At the DFT-r2SCAN level, Nb2Ca3O8 (C2/m) (remark: doubtful) shows a harmonic mean of the directional hole effective masses of 2.479 m0.
At the DFT-r2SCAN level, Mg2S3O (P21) shows a harmonic mean of the directional hole effective masses of 1.073 m0, a frequency of the highest optical mode at Γ in the computed cell of 630.6 1/cm and a mixing enthalpy with respect to Pa-3 MgO2 and Pa-3 MgS2 of 49.93 meV/atom.
At the DFT-r2SCAN level, Na3KC4N4 (Fmm2) shows a harmonic mean of the directional hole effective masses of 4.215 m0 and a frequency of the highest optical mode at Γ in the computed cell of 2151 1/cm.
At the r2SCAN+D3(BJ) level, Ga4TeSe3 (Pm) shows a harmonic mean of the directional hole effective masses of 0.297 m0, a modulus of rigidity (Hill average) of 18.31 GPa, an E_Hill of 45.58 GPa, a frequency of the highest optical mode at Γ in the computed cell of 309.9 1/cm, a mixing enthalpy with respect to R3m GaSe and R3m GaTe of 16.14 meV/atom and a ν_VRH of 0.245.